First-principles data

amorphous Al2O3 with 7.2 OH per 100 Å² of surface, reaction [C2F3O2]* + Mo(CO)6 → [C2F3O2]Mo(CO)5* + CO at a full inhibitor layer of CF3COOH (bound by CF3COOH + OH* → C2O2F3* + H2O; 3.6 per nm²), 1.11 nm² periodic slab model by HSE06-D3(BJ)//r²SCAN+rVV10 (remark: not checked against measurements; one patch of a glass that a learned potential made; the slab has a lower form) => reaction energy with the products still adsorbed, referenced to the separated reactants 0.71 eV
Mo(cyclo-CCHCHCHCH)(CO)2(NO)* → Mo(CO)2(NO)* + cyclo-CCHCHCHCH* on Mo(110) by r²SCAN+rVV10//rev-vdW-DF2 (remark: this method puts whole depositions too far uphill; a ligand is bound by another atom than usual) => ΔE_rxn (species adsorbed separately) 0.07 eV
CHNH2(ads) → CHNH(ads) + H(ads) on the Ru(0001) surface by rev-vdW-DF2 (remark: not checked against measurements) => ΔE_rxn (species adsorbed separately) -0.46 eV
clean (111) facet of Cu, reaction PhPO3H2 → C6H6O3P* + H* (by C-H scission; PhPO3H2 = phenylphosphonic acid), 0.88 nm² periodic slab model by rev-vdW-DF2//r²SCAN+rVV10 (remark: not checked against measurements) => reaction energy with the products still adsorbed, referenced to the separated reactants 0.03 eV
Al(C2H5)Br2* → Al(C2H5)Br* + Br* step on the Al-terminated γ-TiAl(110) slab by r²SCAN+rVV10//rev-vdW-DF2 (remark: this method puts whole depositions too far uphill; the slab's lower magnetic state isn't used) => ΔE_rxn (species adsorbed separately) 0.11 eV
β-Si3N4(0001) with 6.0 × 10¹⁴ cm⁻² OH and 6.0 × 10¹⁴ cm⁻² NH, reaction OH* + aniline → NHPh* + H2O, 1.50 nm² periodic slab model by rev-vdW-DF2//r²SCAN+rVV10 (remark: not checked against measurements; the slab has a lower form) => reaction energy with the products still adsorbed, referenced to the separated reactants 0.41 eV, reaction energy from the separated reactants to the separated products 0.87 eV, ΔE_rxn (separated reactants → separated products, surface annealed) 0.44 eV, desorption energy of the gaseous by-product 0.45 eV
Si0.5Ge0.5(100)-(2×1), with one H on each dimer atom, etch step (*Ge)GeH3 + H(g) → *Ge• + GeH4(g) (H• breaking the last Ge-Ge back bond; once the site has reacted with 2 H2), 1.22 nm² cell by HSE06-D3(BJ)//r²SCAN+rVV10 (remark: not checked against measurements; its electronic state is in doubt; one random arrangement of the alloy) => energy change from the separated reactants to the products as adsorbed, desorption not included -1.54 eV, product desorption energy 0.36 eV
H-terminated Si(111) (one H per surface Si atom), etch step (*Si)GeHCl2 → *SiH + GeCl2(g) (GeCl2 leaving), lateral cell size: 1.15 nm² by rev-vdW-DF2//r²SCAN+rVV10 (remark: r2SCAN+rVV10 missed its lab check on desorption) => energy of reaction to form the isolated products 0.74 eV, desorption energy of the gas-phase product 0.42 eV
amorphous SiO2 with 4.1×10¹⁴ OH/cm², reaction O-H* + SiMe2(NMe2)2 → O-SiMe2(NMe2)* + HNMe2 (first ligand exchange), 1.45 nm² simulation cell by r²SCAN+rVV10 (remark: not checked against measurements; one patch of a glass that a learned potential made; other bonds change too) => reaction energy from separated reactants to separated products -0.95 eV, E_rxn with the gaseous product still adsorbed, relative to the separated reactants -1.82 eV, desorption energy of the gaseous product 0.87 eV
elementary step cyclo-CH(SiCl2)CHCHCHCH* → (Cp)* + SiCl2* on the Si termination of IrSi(011) (cell axes b < a < c) by rev-vdW-DF2 (remark: not checked against measurements) => ΔE_rxn (species adsorbed separately) 0.39 eV
elementary step CHOH* → COH* + H* on β-Mo2N(001) (Mo/N termination) by optB88-vdW//rev-vdW-DF2 (remark: not checked against measurements; the program warned about an electronic state) => ΔE_rxn (species adsorbed separately) -0.41 eV
OSG network (SiCOH) of composition Si30C10O55H30 with a third as many CH3 groups as silicon atoms, reaction Si-CH3 + HCl → Si-Cl + CH4 of one molecule with one Si-CH3 bond, representative scissile bond of 1.83 Å, attacked Si center bearing 3 O and 1 C, departing C bearing 3 H and 1 Si, angled 110°, 110° and 112° from that bond by r²SCAN on r²SCAN+rVV10 geometries (remark: the same calculation in r2SCAN+rVV10 missed its lab check on reaction energies; the glass is a bond-switching model) => ΔEr (free gas + empty glass → reacted glass + free gaseous byproduct, < 0 if favorable) -0.99 eV
surface reaction SiH2I2(a) → SiHI2(a) + H(a) on the Si termination of CoSi2(111) in the presence of 16.1 preadsorbed Si atoms per nm², periodic surface cell of 1.12 square nanometres by rev-vdW-DF2 (remark: not checked against measurements) => ΔE_rxn (species adsorbed separately) -0.87 eV
dissociation of adsorbed SiClI3 into SiI3* and Cl* on Si-terminated NbSi2(10-12) by RPBE//rev-vdW-DF2 (remark: not checked against measurements) => ΔE_rxn (species adsorbed separately) -1.13 eV
dissociation of adsorbed SiHN(CH3)2 into SiN(CH3)2* and H* on Si-terminated NiSi2(111) by RPBE//rev-vdW-DF2 (remark: not checked against measurements) => ΔE_rxn (species adsorbed separately) -0.16 eV
the reaction SiHOH* → OH* + SiH* on Mo/Si-terminated tetragonal MoSi2(110) by r²SCAN+rVV10//rev-vdW-DF2 (remark: not checked against measurements) => ΔE_rxn (species adsorbed separately) 0.18 eV
clean (110)-oriented InP surface, reaction CBr4(g) → CBr3* + Br* (dissociative adsorption; CBr3 goes to the P atom and Br to the In atom) at two top atoms that surface each other across a trough (bare In and bare P), 1.47 nm² simulation cell by rev-vdW-DF2//r²SCAN+rVV10 (remark: not checked against measurements; its electronic state is in doubt; other bonds change too) => energy change on going from the separated reactants to the product -1.65 eV
amorphous HfO2 with 6.7 OH per 100 Å² of surface, reaction O-H* + Hf(MeCp)2Me(OMe) → O-Hf(MeCp)2(OMe)* + CH4 (Hf(MeCp)2Me(OMe) = methoxo(methyl)bis(methylcyclopentadienyl)hafnium) at a full inhibitor layer of (dimethylamino)trimethylsilane (bound by SiMe3(NMe2) + H* → SiC3H9* + C2H7N; 2.5 per nm²), less one molecule per cell,, 1.19 nm² periodic slab model by HSE06-D3(BJ)//r²SCAN+rVV10 (remark: not checked against measurements; a spectator ligand has slipped on or left its metal; one patch of a glass that a learned potential made; the separated products may be too high) => reaction energy from the separated reactants to the separated products -1.26 eV
amorphous hydrogenated silicon carbide (a-SiC:H) containing 42 at.% hydrogen (Si40C44H60 model), reaction Si-CH3 + NH3 → Si-NH2 + CH4 of one molecule with one Si-CH3 bond, for cleavage of one typical Si–C bond of length 1.89 Å, Si center bound to 4 C, departing C bound to 3 H and 1 Si, angles at C of 111°, 111° and 112° to the bond by rev-vdW-DF2 on r²SCAN+rVV10 geometries (remark: the same calculation in r2SCAN+rVV10 missed its lab check on reaction energies; the glass is a bond-switching model) => ΔEr (free gas + empty glass → reacted glass + free gaseous byproduct, < 0 if favorable) -0.67 eV
SiOCN (amorphous, 11 at% H, model formula Si40O40N18C10H14), reaction Si-O + H2O → Si-OH + H-O of one molecule with one Si-O bond, single site chosen for low product energy, bond length: 1.67 Å, attacked Si coordination: 3 O + 1 C, leaving O coordination: 2 Si, bond angle at that O: 172° by r²SCAN+rVV10 (remark: this method missed its lab check on reaction energies; the glass is a bond-switching model) => ΔEr with respect to the isolated gas molecule and the empty glass host (exothermic if < 0) -1.16 eV
disordered RuO2 layer on Ru(0001), with 3.8 OH per nm² (a model of ruthenium's native oxide), reaction [C4H12NSi]* + Ru(tmm)(CO)3 → [C4H12NSi]Ru(tmm)(CO)2* + CO (Ru(tmm)(CO)3 = tricarbonyl(trimethylenemethane)ruthenium) at a full inhibitor layer of bis(dimethylamino)dimethylsilane (bound by SiMe2(NMe2)2 + H* → SiC4H12N* + C2H7N; 1.9 per nm²), 1.57 nm² cell by r²SCAN+rVV10 (remark: not checked against measurements; one patch of a glass that a learned potential made) => reaction energy with the products still adsorbed, referenced to the separated reactants 0.83 eV, reaction energy from the separated reactants to the separated products 0.85 eV
C2H2(ads) → 2 CH(ads) on Rh(111) with 15.9 preadsorbed Zn atoms per nm², periodic surface cell of 1.01 square nanometres by RPBE//rev-vdW-DF2 (remark: not checked against measurements) => ΔE_rxn (species adsorbed separately) 2.06 eV
reaction Zn(iPr-amd)(C2H5)* → Zn(C2H5)* + iPr-amd* on Co(0001), iPr-amd: N,N'-diisopropylacetamidinate by RPBE//rev-vdW-DF2 (remark: this method puts whole depositions too far uphill) => ΔE_rxn (species adsorbed separately) -0.60 eV
the reaction CH3N(C)CCHN(CH2)CH2* → CH2N(CH2)CHC* + CH3NC* on Ni-terminated δ-Ni2Si(100) (axes b < a < c) by RPBE//rev-vdW-DF2 (remark: not checked against measurements) => ΔE_rxn (species adsorbed separately) -0.42 eV